Within GGA-PBEsol, Ir₂MgSe₆ in Cmmm is found to have a density of states within about 0.4 eV of the Fermi level of 0.793 states/eV per atom. Within DFT-LDA, MoSeTe in P1 is found to have a density of states within about 0.4 eV of the Fermi level of 0.336 states/eV per atom. Within GGA-PBEsol, SrNiPdInSi in Pma2 is found to have a density of states within about 0.4 eV of the Fermi level of 0.585 states/eV per atom. Co6GaAl5 in Cmmm was studied in GGA-PBEsol, where its density of states within about 0.4 eV of the Fermi level equals 0.518 states/eV per atom. Within vdW-DF-cx, La₄GeAsSe₂ in Imma (Imma order with 62% unlike pairs) is found to have a density of states within about 0.4 eV of the Fermi level of 0.327 states/eV per atom. NbTiPbBaO₆ in I4/mmm (at 4.5 GPa) was studied in AM05, where its density of states within about 0.4 eV of the Fermi level equals 0.224 states/eV per atom. La4AgZn2Al in C2/m (C2/m order) was studied in BEEF-vdW, where its density of states within about 0.4 eV of the Fermi level equals 0.952 states/eV per atom. TaWS2Te2 in P3m1 was studied in r²SCAN+D3(BJ) (remark: doubtful: the average over energy may be far from the value at the Fermi level itself, and can even change the other way), where its density of states within about 0.4 eV of the Fermi level equals 0.471 states/eV per atom.